Task: estimate the HSE06 ΔSCF on r²SCAN+rVV10 geometries result for a surface O atom (bonded to 3 Al; 3.8 Å below the adsorbate-free surface's top heavy atom) beside reacted ZnEt2 (split into C2H5Zn (on O) and C2H5 (on Al)) on amorphous Al$_{2}$O$_{3}$ with 7.2 OH groups/nm² (coverage 0.45 per nm²) (remark: its lab check passed, but had no case like this; one small patch, and a learned potential made the glass; the surface is metastable, as it has a lower form; other products may be lower).
Answer: BE(O 1s) relative to E$_{vac}$ of the surface prior to adsorption (single-line experimental calibration) 535.72 eV and E$_{B}$(O 1s) − E$_{B}$(substrate O 1s) -0.27 eV

Task: estimate the PBEsol ΔSCF on r²SCAN+rVV10 geometries result for a surface O atom (bonded to H and Si, and to Hf of the adsorbate; level with the adsorbate-free surface's top heavy atom) beside the adsorbed product of the step Hf-O-H* + LaCp3 → Hf-O-La(C5H5)2* + CpH (earlier: HfCl4 binds at O-H and loses Cl as HCl, then H2O replaces the grafted group's Cl with OH, releasing HCl (three times)) on hydroxylated α-cristobalite SiO$_{2}$(101) (single silanols, 4.9 OH/nm²) (coverage 0.61 per nm²) (remark: its lab check passed, but had no case like this; the product may have lower forms).
Answer: BE(O 1s) relative to E$_{vac}$ of the surface prior to adsorption (single-line experimental calibration) 539.55 eV and E$_{B}$(O 1s) − E$_{B}$(substrate O 1s) 1.61 eV

Q: What does r²SCAN ΔSCF on r²SCAN+rVV10 geometries give for an O atom (in HO2; bonded to O, and to Zn of the surface; accepting an H bond from O) of reacted H2O2 (split into HO2 (on Zn) and H (on O)) on bare amorphous InGaZnO4 (coverage 0.86 per nm²) (remark: its lab check passed, but had no case like this; one small patch, and a learned potential made the glass; other products may be lower; less sure, as electrons probably drifted into a level that the hole pulls down)?
A: The BE(O 1s) relative to E$_{vac}$ of the surface prior to adsorption (single-line experimental calibration) is 538.10 eV, the E$_{B}$(O 1s) − E$_{B}$(substrate O 1s) is 2.06 eV and the final-state component of the O 1s CLS (referenced to the substrate line) is 0.77 eV.

Task: estimate the PBEsol ΔSCF on r²SCAN geometries result for an O atom (bonded to 3 Hf at 2.02 to 2.12 Å; 4.2 Å into the amorphous HfO2 from the electrode's outer plane) in a stack of a-HfO$_{2}$/a-SiO$_{2}$ between TiN(001) electrodes with 1.7 extra O atoms per nm² (remark: atoms' shifts narrowly missed their lab check; one small model of the interface; the oxide's binding energies are probably too high).
Answer: O 1s core-level binding energy referenced to E$_{F}$ and calibrated against one experimental peak 531.53 eV

Task: estimate the PBEsol ΔSCF on r²SCAN+rVV10 geometries result for an O atom (in C3H9HfO3; bonded to C and Hf) of the adsorbed product of the step O-H* + Hf(OMe)4 → O-Hf(OMe)3* + MeOH on hydroxylated ($\bar{1}$11) surface of monoclinic HfO$_{2}$ with 2.3 terminal and 2.3 bridging OH groups per nm² (coverage 0.76 per nm²) (remark: its lab check passed, but had no case like this; the product may have lower forms).
Answer: BE(O 1s) relative to E$_{vac}$ of the surface prior to adsorption (single-line experimental calibration) 536.90 eV and E$_{B}$(O 1s) − E$_{B}$(substrate O 1s) 1.56 eV

Task: estimate the RPBE ΔSCF on r²SCAN+rVV10 geometries result for an O atom (bonded to H and C, and to Mo of the surface) of intact adsorbed CF3COOH on bare Mo(110) surface (coverage 0.89 per nm²) (remark: its lab check passed, but had no case like this).
Answer: O 1s core-level binding energy relative to E$_{F}$ (calibrated against one experimental peak) 533.30 eV

Task: estimate the r²SCAN ΔSCF on r²SCAN+rVV10 geometries result for an O atom (bonded to C, and to Ru of the surface) of intact adsorbed acetic acid on (0001) face of ruthenium with 25% of its hcp hollows filled by oxygen in a 2×2 superstructure (coverage 0.99 per nm²).
Answer: O 1s core-level binding energy relative to E$_{F}$ (calibrated against one experimental peak) 532.13 eV

Task: estimate the PBEsol ΔSCF on r²SCAN+rVV10 geometries result for an O atom (bonded to C, and to Si of the surface) of intact adsorbed acetone on bare NiSi(010), in the setting Pnma, whose b is the shortest axis (coverage 0.89 per nm²) (remark: its lab check passed, but had no case like this; the thin slab distorts; the surface is metastable, as it has a lower form).
Answer: O 1s core-level binding energy relative to E$_{F}$ (calibrated against one experimental peak) 531.07 eV